[scalar-relativistic r²SCAN] isolated Se⁰–Ir⁰ atom pair, lowest electronic state found, spin-unrestricted: 2M_S at R = 1.4 Å = 1, 2M_S at R = 1.5 Å = 1, 2M_S at R = 1.6 Å = 1, 2M_S at R = 1.8 Å = 1, 2M_S at R = 2 Å = 3
[scalar-relativistic r²SCAN] isolated Ti⁰–Ru⁰ atom pair, lowest electronic state found, spin-unrestricted: 2M_S at R = 0.8 Å = 0.00, 2M_S at R = 0.9 Å = 0.00, 2M_S at R = 1 Å = 0.00, 2M_S at R = 1.1 Å = 0.00, 2M_S at R = 1.2 Å = 0.00, 2M_S at R = 1.3 Å = 0.00
[scalar-relativistic r²SCAN] isolated Sr⁰–Pt⁰ atom pair, lowest electronic state found, spin-unrestricted (remark: spin-contaminated, so the true ground state's may differ): 2M_S at R = 0.45 Å = 0.00
[scalar-relativistic Hartree-Fock] isolated Ca⁰–Hf⁰ atom pair, lowest electronic state found, spin-unrestricted (remark: unlike r2SCAN's): 2M_S at R = 0.35 Å = 4, 2M_S at R = 1.1 Å = 4, 2M_S at R = 2.2 Å = 2, 2M_S at R = 2.4 Å = 2, 2M_S at R = 2.6 Å = 2, 2M_S at R = 2.8 Å = 2
[scalar-relativistic ωB97M-V] isolated Ga⁰–Ba⁰ atom pair, lowest electronic state found, spin-unrestricted (remark: unlike r2SCAN's): 2M_S at R = 0.6 Å = 1, 2M_S at R = 0.8 Å = 1
[scalar-relativistic MP2] isolated Ba⁰–Hf⁰ atom pair, lowest electronic state found, spin-unrestricted (remark: unlike r2SCAN's): 2M_S at R = 0.7 Å = 2, 2M_S at R = 1.3 Å = 0.00, 2M_S at R = 2 Å = 0.00, 2M_S at R = 2.2 Å = 2, 2M_S at R = 2.4 Å = 2
[scalar-relativistic r²SCAN] isolated Ca⁰–In⁰ atom pair, lowest electronic state found, spin-unrestricted: 2M_S at R = 0.6 Å = 3, 2M_S at R = 0.7 Å = 3, 2M_S at R = 0.8 Å = 3, 2M_S at R = 0.9 Å = 3, 2M_S at R = 1 Å = 3, 2M_S at R = 1.1 Å = 3
[scalar-relativistic CCSD(T)] isolated Li⁰–Re⁰ atom pair, lowest electronic state found, spin-unrestricted (remark: unlike r2SCAN's): 2M_S at R = 0.3 Å = 2, 2M_S at R = 0.35 Å = 2, 2M_S at R = 0.4 Å = 2, 2M_S at R = 0.45 Å = 2, 2M_S at R = 0.7 Å = 2, 2M_S at R = 0.8 Å = 2
[scalar-relativistic Hartree-Fock] isolated Zn⁰–Nb⁰ atom pair, lowest electronic state found, spin-unrestricted (remark: unlike r2SCAN's): 2M_S at R = 0.45 Å = 3, 2M_S at R = 0.7 Å = 5, 2M_S at R = 0.8 Å = 5, 2M_S at R = 0.9 Å = 5, 2M_S at R = 1 Å = 5, 2M_S at R = 1.1 Å = 5
[scalar-relativistic r²SCAN] isolated V⁰–Cr⁰ atom pair, lowest electronic state found, spin-unrestricted (remark: spin-contaminated, so the true ground state's may differ): 2M_S at R = 0.2 Å = 1, 2M_S at R = 1.5 Å = 1, 2M_S at R = 1.6 Å = 1, 2M_S at R = 1.8 Å = 1
[scalar-relativistic r²SCAN] isolated Ti⁰–Ni⁰ atom pair, lowest electronic state found, spin-unrestricted (remark: spin-contaminated, so the true ground state's may differ): 2M_S at R = 0.25 Å = 0.00, 2M_S at R = 0.3 Å = 0.00, 2M_S at R = 0.35 Å = 0.00
[scalar-relativistic MP2] isolated V⁰–Ba⁰ atom pair, lowest electronic state found, spin-unrestricted (remark: unlike r2SCAN's): 2M_S at R = 1.8 Å = 1
[scalar-relativistic r²SCAN] an isolated pair of neutral Pd and Hg atoms, lowest electronic state found, spin-unrestricted: 2M_S at R = 0.4 Å = 2, 2M_S at R = 0.45 Å = 2, 2M_S at R = 0.6 Å = 0.00, 2M_S at R = 0.7 Å = 0.00, 2M_S at R = 0.8 Å = 0.00, 2M_S at R = 0.9 Å = 0.00
[scalar-relativistic CCSD(T)] isolated Se⁰–Mo⁰ atom pair, lowest electronic state found, spin-unrestricted (remark: unlike r2SCAN's): 2M_S at R = 1.4 Å = 2, 2M_S at R = 1.5 Å = 2, 2M_S at R = 1.6 Å = 2, 2M_S at R = 1.8 Å = 2
[scalar-relativistic r²SCAN] an isolated pair of neutral Si and As atoms, lowest electronic state found, spin-unrestricted: 2M_S at R = 0.5 Å = 1, 2M_S at R = 0.6 Å = 1, 2M_S at R = 0.7 Å = 1, 2M_S at R = 0.8 Å = 1, 2M_S at R = 0.9 Å = 1, 2M_S at R = 1 Å = 1
[scalar-relativistic Hartree-Fock] isolated V⁰–Cs⁰ atom pair, lowest electronic state found, spin-unrestricted (remark: unlike r2SCAN's): 2M_S at R = 2 Å = 4, 2M_S at R = 2.2 Å = 4, 2M_S at R = 2.4 Å = 4, 2M_S at R = 2.6 Å = 4, 2M_S at R = 2.8 Å = 4
[scalar-relativistic CCSD(T)] isolated Ar⁰–Ti⁰ atom pair, lowest electronic state found, spin-unrestricted (remark: unlike r2SCAN's): 2M_S at R = 1.1 Å = 2, 2M_S at R = 1.8 Å = 2, 2M_S at R = 2 Å = 2, 2M_S at R = 2.2 Å = 2, 2M_S at R = 2.4 Å = 2, 2M_S at R = 2.6 Å = 2
[scalar-relativistic Hartree-Fock] an isolated pair of neutral Si and Sc atoms, lowest electronic state found, spin-unrestricted (remark: unlike r2SCAN's): 2M_S at R = 1 Å = 3, 2M_S at R = 1.8 Å = 3, 2M_S at R = 2 Å = 3
[scalar-relativistic r²SCAN] isolated Rb⁰–Ta⁰ atom pair, lowest electronic state found, spin-unrestricted: 2M_S at R = 0.35 Å = 2, 2M_S at R = 0.4 Å = 2, 2M_S at R = 0.45 Å = 2, 2M_S at R = 0.5 Å = 2, 2M_S at R = 0.6 Å = 2, 2M_S at R = 0.7 Å = 2
[scalar-relativistic r²SCAN] isolated Zr⁰–Cd⁰ atom pair, lowest electronic state found, spin-unrestricted: 2M_S at R = 2.2 Å = 4, 2M_S at R = 2.4 Å = 4, 2M_S at R = 2.6 Å = 4, 2M_S at R = 2.8 Å = 4
[scalar-relativistic LDA] isolated In⁰–Ta⁰ atom pair, lowest electronic state found, spin-unrestricted (remark: unlike r2SCAN's): 2M_S at R = 2.4 Å = 4
[scalar-relativistic r²SCAN] isolated Ga⁰–Mo⁰ atom pair, lowest electronic state found, spin-unrestricted: 2M_S at R = 0.7 Å = 1, 2M_S at R = 0.8 Å = 1, 2M_S at R = 0.9 Å = 1, 2M_S at R = 1 Å = 1, 2M_S at R = 1.1 Å = 1, 2M_S at R = 1.2 Å = 1
[scalar-relativistic Hartree-Fock] isolated Rh⁰–Sb⁰ atom pair, lowest electronic state found, spin-unrestricted (remark: unlike r2SCAN's): 2M_S at R = 2 Å = 4, 2M_S at R = 2.2 Å = 4
[scalar-relativistic r²SCAN] isolated H⁰–Ti⁰ atom pair, lowest electronic state found, spin-unrestricted: 2M_S at R = 1.4 Å = 3
[scalar-relativistic r²SCAN] isolated H⁰–Ba⁰ atom pair, lowest electronic state found, spin-unrestricted: 2M_S at R = 1.1 Å = 1, 2M_S at R = 1.2 Å = 1, 2M_S at R = 1.3 Å = 1, 2M_S at R = 1.4 Å = 1, 2M_S at R = 1.5 Å = 1, 2M_S at R = 1.6 Å = 1
[scalar-relativistic r²SCAN] gaseous W(g) atom, lowest spin-unrestricted state found (remark: lacks spin-orbit coupling, which matters here): net number of unpaired spins = 6
[scalar-relativistic r²SCAN] isolated I⁰–Tl⁰ atom pair, lowest electronic state found, spin-unrestricted: 2M_S at R = 1.5 Å = 0.00, 2M_S at R = 1.6 Å = 0.00, 2M_S at R = 1.8 Å = 0.00, 2M_S at R = 2 Å = 0.00, 2M_S at R = 2.2 Å = 0.00, 2M_S at R = 2.4 Å = 0.00
[scalar-relativistic CCSD(T)] an isolated pair of neutral Ga and Zr atoms, lowest electronic state found, spin-unrestricted (remark: unlike r2SCAN's): 2M_S at R = 1 Å = 1, 2M_S at R = 2 Å = 1
[scalar-relativistic ωB97M-V] isolated S⁰–Te⁰ atom pair, lowest electronic state found, spin-unrestricted (remark: unlike r2SCAN's): 2M_S at R = 0.3 Å = 0.00
[scalar-relativistic CCSD(T)] an isolated pair of neutral Ge and Ag atoms, lowest electronic state found, spin-unrestricted (remark: unlike r2SCAN's): 2M_S at R = 1.5 Å = 1
[scalar-relativistic r²SCAN] an isolated pair of neutral Mn and Sr atoms, lowest electronic state found, spin-unrestricted: 2M_S at R = 0.6 Å = 1, 2M_S at R = 0.7 Å = 1, 2M_S at R = 0.8 Å = 1, 2M_S at R = 0.9 Å = 1, 2M_S at R = 1 Å = 1, 2M_S at R = 1.1 Å = 1
[scalar-relativistic r²SCAN] isolated Co⁰–Hg⁰ atom pair, lowest electronic state found, spin-unrestricted: 2M_S at R = 0.35 Å = 1, 2M_S at R = 0.4 Å = 1, 2M_S at R = 0.45 Å = 1, 2M_S at R = 0.5 Å = 1, 2M_S at R = 0.6 Å = 1, 2M_S at R = 0.7 Å = 1